compound  case  theory  remark  result
gaseous MnCl  name: manganese monochloride  ωB97M-V//ωB97X-D3(BJ)  -  Mn 4s share of the extra electron's orbital in the relaxed anion 80 %; Mn 3d share of the extra electron's orbital in the relaxed anion 7 %; share of the extra electron's orbital in the relaxed anion that lies outside the free atoms' occupied shells 8 %; root-mean-square radius of the extra electron's orbital in the relaxed anion 2.2 Å
gaseous Mn(OAc)2  name: bis(acetato)manganese  ωB97M-V//ωB97X-D3(BJ)  a ground state's spin is unsure  Mn 4s share of the extra electron's orbital in the relaxed anion 61 %; O 2p share of the extra electron's orbital in the relaxed anion 8 %; share of the extra electron's orbital in the relaxed anion that lies outside the free atoms' occupied shells 27 %; root-mean-square radius of the extra electron's orbital in the relaxed anion 2.2 Å